Calculated properties

scalar-relativistic Hartree-Fock gives the isolated neutral H–I diatomic system (lowest electronic state found, head-on collision, by centre-of-mass energy) (remark: not checked against measurements) a turning-point distance for a collision energy of 1000 eV of 0.2085 Å and a turning-point distance for a collision energy of 3000 eV of 0.1113 Å.

scalar-relativistic PBE0 gives the isolated neutral Br–La diatomic system (lowest electronic state found, head-on collision, by centre-of-mass energy) (remark: not checked against measurements) a turning-point distance for a collision energy of 1 eV of 1.991 Å, a turning-point distance for a collision energy of 3 eV of 1.921 Å, a turning-point distance for a collision energy of 10 eV of 1.763 Å, a turning-point distance for a collision energy of 30 eV of 1.537 Å, a turning-point distance for a collision energy of 100 eV of 1.230 Å and a turning-point distance for a collision energy of 300 eV of 0.944 Å.